Calculated properties

compound & space group & system & theory & remark & relative formation energy of Mg (most stable site = 0) under extreme Cu-rich conditions, at which a native defect forms at no energy cost [eV] & relative formation energy of Mg (most stable site = 0) under extreme Al-rich conditions, at which a native defect forms at no energy cost [eV] & ΔE$_f$ relative to the most stable Mg site (midpoint chemical potentials) [eV] \\
\hline
tetragonal Al$_2$Cu & I4/mcm & Mg replacing Cu & r2SCAN meta-GGA & not checked against measurements & 2.10 & 0.77 & 1.44 \\